First-principles data

Q: What does MACE-MPA-0 (machine-learned potential) give for Ti2PdAu3 (P4mm, no. 99)?
A: The volume is 17 Å³ per atom.